DFT results

Within DFT (r2SCAN), the (100) surface of FeCoB2 (iron cobalt boride) (I-4m2, no. 119) (5.8 Å thick) (remark: doubtful: it includes the strain energy of another functional's geometry) is found to have a surface energy per unit area of 3.32 J/m2. The (110) surface of intermetallic Rh2CdPb3 (Fmm2, no. 42) (7.5 Å thick) was studied in DFT-PBE, where its surface energy per unit area equals 0.74 J/m2. The (100) surface of Ti2NbN3 (C2/m) (12.9 Å film) was studied in SevenNet-0 (machine-learned potential), where its surface energy per unit area equals 0.90 J/m2. The (11-20) surface of intermetallic FeNi (R-3m, no. 166) (5.0 Å thick) was studied in DFT-PBE, where its surface energy per unit area equals 2.18 J/m2.